First-principles data

At the r²SCAN level, Ca6In2NF (Fm-3m) shows a nearest neighbours (Ca–N) of 2.37 Å, a nearest neighbours (Ca–F) of 2.57 Å and a nearest neighbours (Ca–In) of 3.50 Å.
According to r2SCAN+U, O5 Sr2 Ti2 (Cmmm) has a nearest neighbours (Ti–O) of 1.95 Å and a nearest neighbours (Sr–O) of 2.62 Å.
According to r²SCAN, Bi1 Ge3 Pt4 Sr2 (P-4m2) has a nearest neighbours (Pt–Ge) of 2.46 Å, a nearest neighbours (Pt–Bi) of 2.72 Å and a nearest neighbours (Sr–Pt) of 3.35 Å.
According to r²SCAN, YbHfP2 (R-3m) has a nearest neighbours (Hf–P) of 2.64 Å and a nearest neighbours (Yb–P) of 2.77 Å.
At the r2SCAN+rVV10 level, Cl6 Eu4 O1 (P6_3mc) shows a nearest neighbours (Eu–O) of 2.32 Å and a nearest neighbours (Eu–Cl) of 2.92 Å.
At the r²SCAN level, Nb10 Ta1 (C2/m) shows a nearest neighbours (Nb–Nb) of 2.85 Å and a nearest neighbours (Ta–Nb) of 2.87 Å.
At the r²SCAN level, Ga5 Hf1 Pd1 (P4/mmm) shows a nearest neighbours (Pd–Ga) of 2.55 Å, a nearest neighbours (Ga–Ga) of 2.79 Å and a nearest neighbours (Hf–Ga) of 2.85 Å.
According to r²SCAN, B4 Hf1 Ta1 (Immm) has a nearest neighbours (B–B) of 1.79 Å, a nearest neighbours (Hf–B) of 2.47 Å and a nearest neighbours (Ta–B) of 2.47 Å.
According to r2SCAN+rVV10, Cd1 O8 Pu1 Te2 (C2/m) has a nearest neighbours (Pu–O) of 1.76 Å, a nearest neighbours (Te–O) of 1.85 Å and a nearest neighbours (Cd–O) of 2.22 Å.
According to r²SCAN, Au5 Cs5 Rb2 (C2/m) has a nearest neighbours (Rb–Au) of 3.42 Å and a nearest neighbours (Cs–Au) of 3.55 Å.
According to r²SCAN, Al6 Ba2 Pd1 Zn1 (R-3m) has a nearest neighbours (Pd–Al) of 2.47 Å, a nearest neighbours (Zn–Al) of 2.70 Å and a nearest neighbours (Ba–Al) of 3.59 Å.
At the r2SCAN+rVV10 level, C28H26N4NiO10 (P-1) shows a nearest neighbours (N–Ni) of 2.04 Å.
According to r2SCAN+rVV10, Ag1 Au2 F8 (P-1) has a nearest neighbours (Au–F) of 1.91 Å and a nearest neighbours (Ag–F) of 2.09 Å.
According to r²SCAN, Ga6 Ir5 Ru1 (Immm) has a nearest neighbours (Ru–Ga) of 2.59 Å and a nearest neighbours (Ir–Ga) of 2.60 Å.
At the r2SCAN+rVV10 level, C8H14 (P2_1/c) shows a nearest neighbours (C–H) of 1.08 Å.
At the r²SCAN level, O3 Sc1 Tb1 (Pnma) shows a nearest neighbours (Sc–O) of 2.08 Å and a nearest neighbours (Tb–O) of 2.24 Å.